{"formula": "W diffusion along the (11-23)[1-100] symmetric tilt grain boundary in hcp Ru", "xc": "r2SCAN", "remark": "this method missed its lab check", "ΔE_seg (reference: most stable solute site in bulk Ru, negative = segregation favored) [eV]": -0.30}